Q: What does PET-OMAD-S (machine-learned potential) give for rhombohedral NbVCP [R3m]?
A: The lowest optical phonon at the zone centre (negative if imaginary) is 207.8 cm⁻¹.

Q: What does r2SCAN+rVV10 give for a two-dimensional crystal of MoWS4 (+3.2% uniaxial strain along the shortest lattice vector)?
A: The lowest optical phonon at the zone centre (negative if imaginary) is 145.0 cm⁻¹.

Q: What does DFT (PBEsol) give for CsMn2P2 [I4/mmm] (remark: doubtful: the run may have ended in a false, metastable or unconverged electronic or spin state)?
A: The lowest optical phonon at the zone centre (negative if imaginary) is 71.30 cm⁻¹.

Q: What does MACE-MPA-0 (machine-learned potential) give for 3C-SiC [F-43m] (+2.4% uniaxial strain along [001], other dimensions held)?
A: The lowest optical phonon at the zone centre (negative if imaginary) is 724.1 cm⁻¹.

Task: estimate the DFT (PBE) result for cubic TiBaO3 [Pm-3m] (cell parameters taken from SrTiO3).
Answer: lowest optical phonon at the zone centre (negative if imaginary) -100.1 cm⁻¹ and mean electronic relative permittivity 6.672
Measurements on unstrained TiBaO3 (P4mm) find an electronic permittivity of 5.8 (square of refractive index).

Task: estimate the MACE-MPA-0 (machine-learned potential) result for tetragonal Pb2SnGe3 [I-4m2].
Answer: lowest optical phonon at the zone centre (negative if imaginary) 33.16 cm⁻¹

Q: What does DFT-LDA give for chalcopyrite InAgS2 [I-42d]?
A: The lowest optical phonon at the zone centre (negative if imaginary) is 33.05 cm⁻¹.

Task: estimate the DFT (PBE) result for α-Ti [P63/mmc] (+1% biaxial strain in the (0001) plane).
Answer: lowest optical phonon at the zone centre (negative if imaginary) 135.9 cm⁻¹

Q: What does DFT-LDA give for a two-dimensional crystal of Sb2Te3?
A: The lowest optical phonon at the zone centre (negative if imaginary) is 49.15 cm⁻¹.

Q: What does DFT (PBEsol) give for tetragonal CuAl3 [I4/mmm]?
A: The lowest optical phonon at the zone centre (negative if imaginary) is 117.9 cm⁻¹.

Q: What does PET-MAD-S 1.6 (machine-learned potential) give for rhombohedral ZnHgSTe [R3m] (at 6 GPa)?
A: The lowest optical phonon at the zone centre (negative if imaginary) is 31.18 cm⁻¹.

Task: estimate the DFT (PBE) result for orthorhombic Li4Cl3Br [Cmmm].
Answer: lowest optical phonon at the zone centre (negative if imaginary) 84.52 cm⁻¹

Task: estimate the PET-OMat-S (machine-learned potential) result for trigonal MoWB [P3m1].
Answer: lowest optical phonon at the zone centre (negative if imaginary) 156.9 cm⁻¹

Task: estimate the PET-MAD-S 1.6 (machine-learned potential) result for tetragonal CuSbN2 [I-42d].
Answer: lowest optical phonon at the zone centre (negative if imaginary) 69.08 cm⁻¹

Q: What does r2SCAN meta-GGA give for MgGeN2 [R3m] (-0.75% biaxial strain in the (0001) plane)?
A: The lowest optical phonon at the zone centre (negative if imaginary) is 160.5 cm⁻¹.

Task: estimate the DFT (PBE) result for half-Heusler NiHfSi (at 8 GPa).
Answer: lowest optical phonon at the zone centre (negative if imaginary) 254.9 cm⁻¹ and birefringence (extraordinary less ordinary index) 0.000

Q: What does DFT-LDA give for rhombohedral Al2AsSb [R3m] (strained +3% in shear between [1-100] and [0001])?
A: The lowest optical phonon at the zone centre (negative if imaginary) is 55.99 cm⁻¹.

Q: What does PET-MAD-S 1.6 (machine-learned potential) give for Y4N3F3 [C2]?
A: The lowest optical phonon at the zone centre (negative if imaginary) is 83.24 cm⁻¹.

Q: What does DFT (PBEsol) give for Mg2SSe [R3m]?
A: The lowest optical phonon at the zone centre (negative if imaginary) is 65.25 cm⁻¹, the mean electronic relative permittivity is 4.441, the long-wavelength refractive index (mean over directions) is 2.107 and the birefringence (extraordinary less ordinary index) is -0.005.

Task: estimate the MACE-MPA-0 (machine-learned potential) result for tetragonal AgLiClBr [P4/mmm] ((100) in-plane biaxial strain of +2.4%, no out-of-plane cell relaxation).
Answer: lowest optical phonon at the zone centre (negative if imaginary) -185.5 cm⁻¹

Task: estimate the PET-OMat-S (machine-learned potential) result for trigonal NiPtMn [P3m1] (remark: not the ground state).
Answer: lowest optical phonon at the zone centre (negative if imaginary) 75.44 cm⁻¹

Task: estimate the RPBE result for trigonal Au3CsSe2 [P-3m1] (biaxial ε∥ = -2.25%, (10-10) plane).
Answer: lowest optical phonon at the zone centre (negative if imaginary) 23.39 cm⁻¹

Task: estimate the DFT (PBE) result for a two-dimensional crystal of SnSe2 (biaxial strain ε∥ = -1.2%).
Answer: lowest optical phonon at the zone centre (negative if imaginary) 105.5 cm⁻¹

Q: What does GFN1-xTB (tight binding) give for orthorhombic Al4P3As [Amm2] (cell parameters taken from Al4P3Sb)?
A: The lowest optical phonon at the zone centre (negative if imaginary) is 71.76 cm⁻¹.